Simulation summary

Within r2SCAN, vacancy-assisted Au migration in MoC (space group P-6m2, No. 187) (on Mo's site, paired with a vacancy of Mo, rich limits set by the pure elements or spontaneous vacancies, ignoring other compounds) (remark: this method missed its lab check; diffusion in real samples may be far faster) is found to have an Ea for diffusion, equilibrium cv, Mo-rich of 8.48 eV and an Ea for diffusion, equilibrium cv, C-rich of 8.05 eV.
Vacancy-assisted Cd migration in AlNi (space group Pm-3m, No. 221) (on Ni's site, paired with a vacancy of Ni, rich limits set by the pure elements or spontaneous vacancies, ignoring other compounds) was studied in RPBE on r²SCAN geometries (remark: the same calculation in r2SCAN missed its lab check; an upper bound; diffusion in real samples may be far faster), where its Ea for diffusion, equilibrium cv, Ni-rich equals 3.33 eV and its Ea for diffusion, equilibrium cv, Al-rich equals 2.28 eV.
Bi migration by the vacancy mechanism in TiTaN2 (space group I41/amd) (an ordered alloy, on N's site, paired with a vacancy of N) was studied in r2SCAN (remark: this method missed its lab check; diffusion in real samples may be far faster), where its diffusion activation energy at the equilibrium vacancy concentration, N2 reference equals 4.12 eV.
Within PBEsol on r²SCAN geometries, vacancy-assisted Sc migration in AlTi2N (space group P63/mmc, No. 194) (on Al's site, paired with a vacancy of Al) (remark: the same calculation in r2SCAN missed its lab check; an upper bound; diffusion in real samples may be far faster) is found to have an activation energy of diffusion with equilibrium vacancies, referenced to bulk Al of 3.95 eV.
Within PBEsol on r²SCAN geometries, vacancy-assisted Cd migration in ScAl3 (space group Pm-3m, No. 221) (on Al's site, paired with a vacancy of Al, rich limits set by the pure elements or spontaneous vacancies, ignoring other compounds) (remark: the same calculation in r2SCAN missed its lab check; diffusion in real samples may be far faster) is found to have an Ea for diffusion, equilibrium cv, Al-rich of 2.56 eV and an Ea for diffusion, equilibrium cv, Sc-rich of 1.93 eV.
Within r2SCAN, vacancy-assisted vanadium migration in Ta2C (space group P-3m1, No. 164) (on Ta's site, paired with a vacancy of Ta, rich limits set by the pure elements or spontaneous vacancies, ignoring other compounds) (remark: this method missed its lab check; diffusion in real samples may be far faster) is found to have an Ea for diffusion, equilibrium cv, Ta-rich of 8.64 eV and an Ea for diffusion, equilibrium cv, C-rich of 7.54 eV.
Within RPBE on r²SCAN geometries, vacancy-assisted Na migration in NiSi2 (space group Fm-3m, No. 225) (on Si's site, paired with a vacancy of Si, rich limits set by the pure elements or spontaneous vacancies, ignoring other compounds) (remark: the same calculation in r2SCAN missed its lab check; diffusion in real samples may be far faster) is found to have an Ea for diffusion, equilibrium cv, Ni-rich of 1.33 eV and an Ea for diffusion, equilibrium cv, Si-rich of 1.80 eV.
Vacancy-assisted Si migration in IrO2 (space group P42/mnm, No. 136) (on Ir's site, paired with a vacancy of Ir, rich limits set by the pure elements or spontaneous vacancies, ignoring other compounds) was studied in PBEsol on r²SCAN geometries (remark: the same calculation in r2SCAN missed its lab check; diffusion in real samples may be far faster), where its Ea for diffusion, equilibrium cv, Ir-rich equals 7.15 eV and its Ea for diffusion, equilibrium cv, O-rich equals 4.50 eV.
Vacancy-assisted Pd migration in Al3Ni2 (space group P-3m1, No. 164) (on Ni's site, paired with a vacancy of Ni, rich limits set by the pure elements or spontaneous vacancies, ignoring other compounds) was studied in RPBE on r²SCAN geometries (remark: the same calculation in r2SCAN missed its lab check; the whole cell distorts, so it may depend on the cell's size; diffusion in real samples may be far faster), where its Ea for diffusion, equilibrium cv, Ni-rich equals 4.18 eV and its Ea for diffusion, equilibrium cv, Al-rich equals 2.69 eV.
Within RPBE on r²SCAN geometries, vacancy-assisted Na migration in TiRu (space group Pm-3m, No. 221) (on Ru's site, paired with a vacancy of Ru, rich limits set by the pure elements or spontaneous vacancies, ignoring other compounds) (remark: the same calculation in r2SCAN missed its lab check; an upper bound; diffusion in real samples may be far faster) is found to have an Ea for diffusion, equilibrium cv, Ru-rich of 6.20 eV and an Ea for diffusion, equilibrium cv, Ti-rich of 4.72 eV.
Within RPBE on r²SCAN geometries, vacancy-assisted Hf migration in AlRu (space group Pm-3m, No. 221) (starting from Hf on Ru's site and a vacancy of Ru, whose lowest pair has Hf moved to Al's site, rich limits set by the pure elements or spontaneous vacancies, ignoring other compounds) (remark: the same calculation in r2SCAN missed its lab check; an upper bound; diffusion in real samples may be far faster) is found to have an Ea for diffusion, equilibrium cv, Ru-rich of 3.64 eV and an Ea for diffusion, equilibrium cv, Al-rich of 2.37 eV.
Within r2SCAN, vacancy-assisted Mg migration in NbC (space group Fm-3m, No. 225) (on Nb's site, paired with a vacancy of Nb, rich limits set by the pure elements or spontaneous vacancies, ignoring other compounds) (remark: this method missed its lab check; diffusion in real samples may be far faster) is found to have an Ea for diffusion, equilibrium cv, Nb-rich of 8.15 eV and an Ea for diffusion, equilibrium cv, C-rich of 8.08 eV.
Li migration by the vacancy mechanism in OsAl (space group Pm-3m) (on Os's site, paired with a vacancy of Os, rich limits set by the pure elements or spontaneous vacancies, ignoring other compounds) was studied in RPBE on r²SCAN geometries (remark: the same calculation in r2SCAN missed its lab check; an upper bound; diffusion in real samples may be far faster), where its Ea for diffusion, equilibrium cv, Os-rich equals 3.76 eV and its Ea for diffusion, equilibrium cv, Al-rich equals 3.04 eV.
Ta migration by the vacancy mechanism in VN (space group P-6m2) (on V's site, paired with a vacancy of V, rich limits set by the pure elements or spontaneous vacancies, ignoring other compounds) was studied in r2SCAN (remark: this method missed its lab check; diffusion in real samples may be far faster), where its Ea for diffusion, equilibrium cv, V-rich equals 7.16 eV and its Ea for diffusion, equilibrium cv, N-rich equals 4.45 eV.
Sn migration by the vacancy mechanism in MoP (space group P-6m2) (on Mo's site, paired with a vacancy of Mo, rich limits set by the pure elements or spontaneous vacancies, ignoring other compounds) was studied in optB86b-vdW on r²SCAN geometries (remark: the same calculation in r2SCAN missed its lab check; a structure wasn't relaxed in its final electronic state; an upper bound; diffusion in real samples may be far faster), where its Ea for diffusion, equilibrium cv, Mo-rich equals 5.46 eV and its Ea for diffusion, equilibrium cv, P-rich equals 4.09 eV.
Vacancy-assisted Ru migration in Ni2Si (space group Pnma, No. 62) (on Ni's site, paired with a vacancy of Ni, axes b < a < c, rich limits set by the pure elements or spontaneous vacancies, ignoring other compounds) was studied in RPBE on r²SCAN geometries (remark: the same calculation in r2SCAN missed its lab check; diffusion in real samples may be far faster), where its Ea for diffusion, equilibrium cv, Ni-rich equals 2.37 eV and its Ea for diffusion, equilibrium cv, Si-rich equals 1.59 eV.
Within optB86b-vdW on r²SCAN geometries, vacancy-assisted Mn migration in Hf (space group P63/mmc, No. 194) (on Hf's site, paired with a vacancy of Hf) (remark: the same calculation in r2SCAN missed its lab check on differences between solutes) is found to have an activation energy for diffusion including vacancy formation, thermal equilibrium vacancies of 3.20 eV and a diffusion activation energy at constant vacancy concentration of 0.88 eV.
Within r2SCAN, vacancy-assisted Hf migration in Pd2Si (space group P-62m, No. 189) (on Pd's site, paired with a vacancy of Pd, rich limits set by the pure elements or spontaneous vacancies, ignoring other compounds) (remark: this method missed its lab check; the whole cell distorts, so it may depend on the cell's size; diffusion in real samples may be far faster) is found to have an Ea for diffusion, equilibrium cv, Pd-rich of 2.80 eV and an Ea for diffusion, equilibrium cv, Si-rich of 1.76 eV.
Within optB86b-vdW on r²SCAN geometries, vacancy-assisted Re migration in Mo2C (space group Pbcn, No. 60) (on Mo's site, paired with a vacancy of Mo, axes a < c < b, rich limits set by the pure elements or spontaneous vacancies, ignoring other compounds) (remark: the same calculation in r2SCAN missed its lab check; diffusion in real samples may be far faster) is found to have an Ea for diffusion, equilibrium cv, Mo-rich of 5.32 eV and an Ea for diffusion, equilibrium cv, C-rich of 5.04 eV.
Within optB86b-vdW on r²SCAN geometries, vacancy-mediated Cd diffusion on the Ti sublattice in Ti2CN (space group I41/amd, No. 141) (an ordered alloy) (remark: the same calculation in r2SCAN missed its lab check; diffusion in real samples may be far faster) is found to have an activation energy of diffusion with equilibrium vacancies, referenced to bulk Ti of 9.96 eV.
Hf migration by the vacancy mechanism in ZrN (space group Fm-3m) (on Zr's site, paired with a vacancy of Zr, rich limits set by the pure elements or spontaneous vacancies, ignoring other compounds) was studied in RPBE on r²SCAN geometries (remark: the same calculation in r2SCAN missed its lab check; diffusion in real samples may be far faster), where its Ea for diffusion, equilibrium cv, Zr-rich equals 6.16 eV and its Ea for diffusion, equilibrium cv, N-rich equals 4.19 eV.
Within PBEsol on r²SCAN geometries, vacancy-assisted Fe migration in AlRh (space group Pm-3m, No. 221) (on Al's site, paired with a vacancy of Al, rich limits set by the pure elements or spontaneous vacancies, ignoring other compounds) (remark: the same calculation in r2SCAN missed its lab check; diffusion in real samples may be far faster) is found to have an Ea for diffusion, equilibrium cv, Rh-rich of 2.75 eV and an Ea for diffusion, equilibrium cv, Al-rich of 4.69 eV.
Vacancy-assisted In migration in AlSc (space group Pm-3m, No. 221) (on Al's site, paired with a vacancy of Al, rich limits set by the pure elements or spontaneous vacancies, ignoring other compounds) was studied in optB86b-vdW on r²SCAN geometries (remark: the same calculation in r2SCAN missed its lab check; an upper bound; diffusion in real samples may be far faster), where its Ea for diffusion, equilibrium cv, Sc-rich equals 2.91 eV and its Ea for diffusion, equilibrium cv, Al-rich equals 3.86 eV.
Vacancy-assisted Ca migration in TiSi (space group Pnma, No. 62) (on Si's site, paired with a vacancy of Si, axes b < c < a, rich limits set by the pure elements or spontaneous vacancies, ignoring other compounds) was studied in r2SCAN (remark: this method missed its lab check; diffusion in real samples may be far faster), where its Ea for diffusion, equilibrium cv, Ti-rich equals 2.32 eV and its Ea for diffusion, equilibrium cv, Si-rich equals 3.93 eV.